First-principles data

- NaLi₂AsO₄ in Pmn2₁, No. 31: hybrid DFT (HSE06) calculated largest Eg near the Fermi energy 6.163 eV, calculated energy separation between the highest filled and lowest empty states 6.163 eV
- TbRh2Ge2 in I4/mmm, (100) surface, 8.2 Å film: DFT-PBEsol near-Fermi-level density of states (DOS, window half-width ≈ 0.2 eV) 1.868 states/eV per atom, spin polarisation near the Fermi level -71.13 %, maximum local spin moment 5.825 Bohr magnetons
- YNi₂Zn (001) surface in Pmma, No. 51, 6.5 Å film: r2SCAN+rVV10 near-Fermi-level density of states (DOS, window half-width ≈ 0.2 eV) 0.590 states/eV per atom
- Sc₆PAs₅ in C2/m, No. 12, point defect Se_As (site 3 of 3), 1 in 20: r2SCAN+SOC near-Fermi-level density of states (DOS, window half-width ≈ 0.4 eV) 0.127 states/eV per atom
- γ-CsPbI3 in Pnma: DFT-PBEsol hole effective mass (harmonic mean over directions) 0.809 m_0
- Mg2Sn2GeO8 in C2/m: MACE-MPA-0 (machine-learned potential) formation energy -2.05 eV/atom
- Mn2FeSn in F-43m, (110) surface, 8.4 Å film: hybrid DFT (HSE06) near-Fermi-level density of states (DOS, window half-width ≈ 0.2 eV) 0.189 states/eV per atom, spin polarisation near the Fermi level 25.83 %, maximum local spin moment 4.296 Bohr magnetons
- Bi₄SnSiO₁₀ in Cm, No. 8: TASK hole effective mass (harmonic mean over directions) 1.597 m_0
- FePd₅Cu₆ (001) surface in Immm, No. 71, 5.7 Å film: MACE-MPA-0 (machine-learned potential) surface energy per unit area 1.31 J m-2
- Sc₃Au₂CuZn₃ (101̄0) surface in P6̄2m, No. 189, 6.1 Å film: vdW-DF (remark: doubtful: it includes the strain energy of another functional's geometry) surface energy per unit area 1.56 J m-2
- BaCuSi in P4/nmm, (100) surface, 6.2 Å film: DFT (r2SCAN) average nearest-neighbor distance 2.636 angstrom, extent of the slab's atomic coordinates along the surface normal 5.166 angstrom, shortest interatomic contact 2.402 angstrom
- MgZnO2 in Pna21, (100) surface, 5.7 Å film: DFT (r2SCAN) surface energy per unit area 1.25 J m-2